Calculated properties

According to HSE06 hybrid DFT, As replacing S (site 2 of 3) in CuS7SiY3 (space group P63, no. 173) (substitution level 1/14) has a substitution energy of 2.88 eV. At the DFT-LDA level, P replacing N in CCrNW (space group P3m1, no. 156) (substitution level 1/9) (remark: doubtful: it includes the strain energy of another functional's geometry) shows a substitution energy of 2.25 eV. According to SOGGA, Pd substituting for Te (3-fold site) in β-As2Te3 (space group R-3m) (1 in 21) (remark: doubtful: it includes the strain energy of another functional's geometry) has a substitution energy of 0.54 eV. At the GGA-PBEsol level, Cd substituting for Zn (next to 8 Sc and 6 Zn) in Sc5FeZn4 (space group P4/mmm) (1 in 16) shows a substitution energy of 0.27 eV. According to r2SCAN meta-GGA, Na substituting for Pb (site 4 of 4) in Pb4Sn3Se2Te5 (space group Cm) (1 in 12) has a substitution energy of -0.84 eV. According to r2SCAN+D3(BJ), Be substituting for Al in Pt3Al (space group Pm-3m) (1 in 8) has a substitution energy of 1.94 eV. At the r2SCAN meta-GGA level, As substituting for Si (5-fold site) in SrPdSi3 (space group I4mm) (1 in 27) shows a substitution energy of -0.34 eV. According to MS1, B replacing N in CCaNNi (space group P4/nmm, no. 129) (substitution level 1/8) (remark: doubtful: it includes the strain energy of another functional's geometry) has a substitution energy of 3.12 eV. According to GGA-PBEsol, Pb replacing Ga (next to 3 As and 1 P) in As3Ga3InP (space group P1, no. 1) (substitution level 1/12) (remark: doubtful) has a substitution energy of 1.49 eV. According to r2SCAN meta-GGA, P replacing O (site 1 of 9) in La4LuO9Sc (space group Cm, no. 8) (substitution level 1/18) has a substitution energy of 5.19 eV. At the r2SCAN+rVV10 level, Mn replacing Co in BCaCo2P (space group I4mm, no. 107) (substitution level 1/10) shows a substitution energy of 0.50 eV. According to SCAN+rVV10, Br substituting for S (site 3 of 3) in CdHg2S3 (space group Cc) (1 in 18) (remark: doubtful: it includes the strain energy of another functional's geometry) has a substitution energy of -0.04 eV.